HfB2 (P6/mmm), vacancy-assisted Be migration, Hf-site substitutional–vacancy pair, vacancy also on the Hf site / RPBE on r2SCAN geometries (remark: the same calculation in r2SCAN missed its lab check; may not be converged with the cell's size) / diffusion activation energy at constant vacancy concentration: 4.45 eV
Ta2AlC (P63/mmc), In migration by the vacancy mechanism, on Al's site, paired with a vacancy of Al / PBEsol on r2SCAN geometries (remark: the same calculation in r2SCAN missed its lab check) / diffusion activation energy at constant vacancy concentration: 0.57 eV
Ta2C (P-3m1), vacancy-assisted Sn migration, Ta-site substitutional–vacancy pair, vacancy also on the Ta site / optB86b-vdW on r2SCAN geometries (remark: the same calculation in r2SCAN missed its lab check) / diffusion activation energy at constant vacancy concentration: 2.91 eV
TaN (P-6m2), vacancy-assisted Pd migration, N-site substitutional–vacancy pair, vacancy also on the N site / PBEsol on r2SCAN geometries (remark: the same calculation in r2SCAN missed its lab check) / diffusion activation energy at constant vacancy concentration: 2.73 eV
RuSi (Pm-3m), vacancy-assisted Cu migration, Ru-site substitutional–vacancy pair, vacancy also on the Ru site / RPBE on r2SCAN geometries (remark: the same calculation in r2SCAN missed its lab check; an upper bound) / diffusion activation energy at constant vacancy concentration: 3.16 eV
NbB2 (P6/mmm), vacancy-assisted Ta migration, Nb-site substitutional–vacancy pair, vacancy also on the Nb site / optB86b-vdW on r2SCAN geometries (remark: the same calculation in r2SCAN missed its lab check) / diffusion activation energy at constant vacancy concentration: 6.15 eV
ScAl (Pm-3m), vacancy-assisted Sb migration, Sc-site substitutional–vacancy pair, vacancy also on the Sc site / DFT (r2SCAN) (remark: this method missed its lab check; the whole cell distorts, so it may depend on the cell's size; may not be converged with the cell's size; an upper bound) / diffusion activation energy at constant vacancy concentration: 0.54 eV
RhSi (Pnma), vacancy-assisted Ga migration, at a Si lattice site with a paired Si vacancy, cell axes ordered b < a < c / optB86b-vdW on r2SCAN geometries (remark: the same calculation in r2SCAN missed its lab check) / diffusion activation energy at constant vacancy concentration: 0.80 eV
Ni2Si (Pnma), vacancy-assisted Ti migration, at a Ni lattice site with a paired Ni vacancy, cell axes ordered b < a < c / RPBE on r2SCAN geometries (remark: the same calculation in r2SCAN missed its lab check) / diffusion activation energy at constant vacancy concentration: 1.29 eV
Ru2Al3 (I4/mmm), vacancy-assisted Ti migration, Al-site substitutional–vacancy pair, vacancy also on the Al site / RPBE on r2SCAN geometries (remark: the same calculation in r2SCAN missed its lab check; a lower, disordered structure isn't counted; an upper bound) / diffusion activation energy at constant vacancy concentration: 0.86 eV
WC (P-6m2), vacancy-assisted Sb migration, W-site substitutional–vacancy pair, vacancy also on the W site / RPBE on r2SCAN geometries (remark: the same calculation in r2SCAN missed its lab check) / diffusion activation energy at constant vacancy concentration: 3.31 eV
Ti3SiC2 (P6_3/mmc), vacancy-assisted Pd migration, Si-site substitutional–vacancy pair, vacancy also on the Si site / DFT (r2SCAN) (remark: this method missed its lab check) / diffusion activation energy at constant vacancy concentration: 0.73 eV
Mo3Si (Pm-3n), vacancy-assisted Fe migration, Mo-site substitutional–vacancy pair, vacancy also on the Mo site / DFT (r2SCAN) (remark: this method missed its lab check; an upper bound) / diffusion activation energy at constant vacancy concentration: 2.28 eV
NiAl (Pm-3m), Ir migration by the vacancy mechanism, on Ni's site, paired with a vacancy of Ni / RPBE on r2SCAN geometries (remark: the same calculation in r2SCAN missed its lab check) / diffusion activation energy at constant vacancy concentration: 3.08 eV
OsAl (Pm-3m), Pt migration by the vacancy mechanism, on Os's site, paired with a vacancy of Os / optB86b-vdW on r2SCAN geometries (remark: the same calculation in r2SCAN missed its lab check; an upper bound) / diffusion activation energy at constant vacancy concentration: 2.81 eV
Pd2Si (P-62m), Os migration by the vacancy mechanism, on Pd's site, paired with a vacancy of Pd / RPBE on r2SCAN geometries (remark: the same calculation in r2SCAN missed its lab check) / diffusion activation energy at constant vacancy concentration: 1.30 eV
PtAl2 (Fm-3m), Re migration by the vacancy mechanism, on Al's site, paired with a vacancy of Al / PBEsol on r2SCAN geometries (remark: the same calculation in r2SCAN missed its lab check; a structure wasn't relaxed in its final electronic state) / diffusion activation energy at constant vacancy concentration: 1.67 eV
RuTi (Pm-3m), vacancy-assisted In migration, Ru-site substitutional–vacancy pair, vacancy also on the Ru site / DFT (r2SCAN) (remark: this method missed its lab check; a structure wasn't relaxed in its final electronic state; an upper bound) / diffusion activation energy at constant vacancy concentration: 4.12 eV
V2AlC (P6_3/mmc), vacancy-assisted Ge migration, Al-site substitutional–vacancy pair, vacancy also on the Al site / PBEsol on r2SCAN geometries (remark: the same calculation in r2SCAN missed its lab check) / diffusion activation energy at constant vacancy concentration: 0.60 eV
MoC (P-6m2), Pt migration by the vacancy mechanism, on C's site, paired with a vacancy of C / optB86b-vdW on r2SCAN geometries (remark: the same calculation in r2SCAN missed its lab check; an upper bound) / diffusion activation energy at constant vacancy concentration: 2.12 eV
Ta2N (P-31m), vacancy-assisted Be migration, Ta-site substitutional–vacancy pair, vacancy also on the Ta site / DFT (r2SCAN) (remark: this method missed its lab check) / diffusion activation energy at constant vacancy concentration: 2.83 eV
TiTaN2 (I41/amd), Cd migration by the vacancy mechanism, an ordered alloy, on N's site, paired with a vacancy of N / DFT (r2SCAN) (remark: this method missed its lab check) / diffusion activation energy at constant vacancy concentration: 2.10 eV
Mo3Al (Pm-3n), vacancy-assisted Li migration, Mo-site substitutional–vacancy pair, vacancy also on the Mo site / RPBE on r2SCAN geometries (remark: the same calculation in r2SCAN missed its lab check; an upper bound) / diffusion activation energy at constant vacancy concentration: 2.47 eV
MoP (P-6m2), vacancy-assisted Si migration, Mo-site substitutional–vacancy pair, vacancy also on the Mo site / DFT (r2SCAN) (remark: this method missed its lab check; a structure wasn't relaxed in its final electronic state) / diffusion activation energy at constant vacancy concentration: 2.84 eV